First-principles data

FeMn₂CrZr₂ (space group #12) by DFT (PBEsol) (remark: doubtful) => mixing energy relative to Zr₂CrMn₃ and Zr₂CrFe₃ in the R3̄m structure -4.528 meV atom⁻¹, νH 0.338, polycrystalline longitudinal elastic wave velocity vl 5.795 km/s, shear sound speed (polycrystalline) 2.869 km/s, Debye temperature from elastic constants 397.5 K